Simulation summary

crystal	case	functional	result
tungsten(IV) selenide	Se knock-on, 2H stacking, PKA with 3 bonded W, 150-atom cell, 0 K, lattice from r2SCAN+rVV10, launched along [0.7 0.3 -1 0.48] (31° from a bonded neighbour), path 0.9 Å from the Se atom 4.6 Å in front	r2SCAN molecular dynamics	maximum excursion d_max of the primary knock-on atom (PKA) following a recoil of 6.91 eV 0.79 Å; maximum excursion d_max of the primary knock-on atom (PKA) following a recoil of 11.9 eV 1.00 Å; maximum excursion d_max of the primary knock-on atom (PKA) following a recoil of 20.6 eV 1.38 Å; maximum excursion d_max of the primary knock-on atom (PKA) following a recoil of 24.8 eV 2.32 Å; maximum excursion d_max of the primary knock-on atom (PKA) following a recoil of 29.7 eV 2.33 Å; maximum excursion d_max of the primary knock-on atom (PKA) following a recoil of 35.7 eV 2.62 Å
disilicon dinitride oxide	N knock-on, sinoite structure with c < b < a, coordination 3 Si, 200-atom supercell at 0 K, recoil ≈3° away from [010], 26° from the nearest bond vector, path missing the N atom 2.8 Å ahead by 0.6 Å	r2SCAN molecular dynamics	maximum excursion d_max of the primary knock-on atom (PKA) following a recoil of 11.9 eV 0.98 Å; maximum excursion d_max of the primary knock-on atom (PKA) following a recoil of 14.3 eV 1.13 Å; maximum excursion d_max of the primary knock-on atom (PKA) following a recoil of 17.2 eV 1.36 Å; maximum excursion d_max of the primary knock-on atom (PKA) following a recoil of 20.6 eV 1.69 Å; maximum excursion d_max of the primary knock-on atom (PKA) following a recoil of 24.8 eV 2.21 Å; maximum excursion d_max of the primary knock-on atom (PKA) following a recoil of 27.1 eV 2.85 Å